First-principles data

formula  case  method  remark  ¹⁷O quadrupole coupling constant (C_Q) [MHz]
amorphous oxide of In and Zn in the atomic ratio 5:1  O atom (bonded to 3 In at 2.09 to 2.11 Å), sample 6, generated by quenching, no defect introduced  r2SCAN with semicore states  such values missed their lab check; a learned potential made the glass  3.77
amorphous InGaZnO_x (In/Ga/Zn molar ratio 3/1/2)  O atom (bonded to 2 In and 2 Zn; 3.04 Å from the defect) at an O vacancy holding one H (charge -1; as H on metal; the missing O was bonded to 1 In, 1 Ga and 2 Zn; nearest metals Ga at 2.0 Å, Zn at 2.1 Å, Zn at 2.1 Å, In at 2.5 Å and Ga at 3.3 Å)  HSE06 on r2SCAN geometries  such values missed their lab check; a learned potential made the glass; it may ionize in a larger cell; metals trap two of the electrons, and in HSE06 such forms are almost never as stable as charge +1  -1.69
amorphous Ga-Zn oxide (Ga:Zn = 1:2)  O atom (bonded to 1 Ga and 2 Zn; 3.33 Å from the defect) at an O vacancy with one H 2.4 Å away (charge -1; as H on metal; the missing O was bonded to 1 Ga and 3 Zn; the metals nearest to the vacant site are Zn at 1.6 Å, Ga at 1.8 Å, Zn at 2.0 Å, Zn at 2.5 Å and Zn at 3.5 Å)  LAK on r2SCAN geometries  such values missed their lab check; a learned potential made the glass; metals trap two of the electrons, and in HSE06 such forms are almost never as stable as charge +1  3.85
amorphous InGaZnO_x (In/Ga/Zn molar ratio 10/1/1)  O atom (bonded to 4 In; 2.90 Å from the defect) at two interstitial H from a split H2 (charge 0; as one H on metal and a hydroxyl; the metals nearest to either H are In at 1.9 Å, In at 2.0 Å, In at 2.5 Å, In at 2.6 Å and In at 2.7 Å)  HSE06 on r2SCAN geometries  such values missed their lab check; a learned potential made the glass  3.84